Calculated properties

Task: estimate the rev-vdW-DF2 result for EtCp adsorbed on Ru(10-15).
Answer: nearest surface Ru distance from adsorbate C 2.13 Å and maximum C–C bond distance in the adsorbate 1.53 Å